Computed values

- ZrTi5N6 (P4/mmm): r2SCAN meta-GGA DOS near E_F (about ±0.4 eV) 0.402 states/eV per atom
- Pt3Ge2 (Cmcm, No. 63): DFT (PBEsol) DOS near E_F (about ±0.4 eV) 0.384 states/eV per atom
- Au3Sn6BiSb2 (C2/m), +0.75% uniaxial strain along [001]: MVS DOS near E_F (about ±0.4 eV) 0.412 states/eV per atom
- Sr8RuIr3 (Pm-3m): DFT (PBEsol) DOS near E_F (about ±0.4 eV) 0.724 states/eV per atom, modulus of rigidity (Hill average) 16.28 GPa, aggregate Young's modulus Y (VRH) 43.08 GPa, highest zone-center phonon frequency of the computed cell 157.5 1/cm, Poisson's ratio from the Hill-averaged bulk and shear moduli 0.323, longitudinal acoustic velocity (polycrystalline average) 3.142 km s⁻¹
- ordered Sn0.375Ge0.625 (I-42m, No. 121): DFT-LDA DOS near E_F (about ±0.4 eV) 0.454 states/eV per atom, highest zone-center phonon frequency of the computed cell 185.1 1/cm
- Zr3CuAu2Ga3Sn3 (P-1, No. 2), (010) plane strained biaxially by -2%: DFT (PBEsol) DOS near E_F (about ±0.4 eV) 0.413 states/eV per atom, ΔE vs. the undeformed cell 8.347 meV/atom, average in-plane stress (σ_xx + σ_yy)/2 (tensile > 0) -3.701 GPa
- HfTi2V6Mn3 (Immm, No. 71): r2SCAN+rVV10 DOS near E_F (about ±0.4 eV) 0.969 states/eV per atom, enthalpy of mixing ΔH_mix from the Immm end members TiV2Mn and HfV2Mn 4.062 meV/atom
- Sc6Co4NiPd (I4/mmm, No. 139): PBEsol+SOC DOS near E_F (about ±0.4 eV) 0.593 states/eV per atom, maximum spin magnetic moment on a single atom 0.649 μ_B, maximum absolute local orbital moment 0.034 μ_B
- La3FeNiAu2 (Cm, No. 8): AM05 (remark: not the ground state) DOS near E_F (about ±0.4 eV) 0.939 states/eV per atom, DOS spin polarization near E_F -26.16 %, maximum spin magnetic moment on a single atom 1.925 μ_B
- CuGeAs2 (I-42d, No. 122): DFT (PBEsol) DOS near E_F (about ±0.4 eV) 0.428 states/eV per atom
- Co2Al2Ge (C2/m): r2SCAN meta-GGA DOS near E_F (about ±0.4 eV) 0.591 states/eV per atom, highest zone-center phonon frequency of the computed cell 390.1 1/cm
- WTi2C2Si (P6_3/mmc, No. 194): r2SCAN meta-GGA DOS near E_F (about ±0.4 eV) 0.457 states/eV per atom
- Nb3Pd (Cmmm, No. 65): SCAN+rVV10 DOS near E_F (about ±0.4 eV) 0.862 states/eV per atom
- BaCaMo4O8 (Amm2, No. 38): HSE06 hybrid DFT DOS near E_F (about ±0.4 eV) 0.186 states/eV per atom, enthalpy of mixing ΔH_mix from the Cmcm end members CaMo2O4 and BaMo2O4 3.228 meV/atom
- GeAs2 (Pa-3): HSE06 hybrid DFT DOS near E_F (about ±0.4 eV) 0.277 states/eV per atom
- P2SSe2 (Immm, No. 71): DFT (PBEsol) (remark: doubtful) DOS near E_F (about ±0.4 eV) 0.305 states/eV per atom